Q: What does PBEsol on HSE06 geometries give for a missing O atom neighboring a missing O atom (v_O–v_O) in alpha-aluminium oxide (space group R-3c) (charge -1, spin 1/2, about Ci symmetry, nucleus: Al with 5 O at 1.88 to 1.98 Å, 2.86 Å from the atom with the most spin, mean of 2 alike) (remark: the isotropic part lacks core polarization)?
A: The ²⁷Al isotropic hyperfine coupling constant is 54.4 MHz and the axial hyperfine coupling constant b of ²⁷Al with A∥ = a + 2b is 2.11 MHz.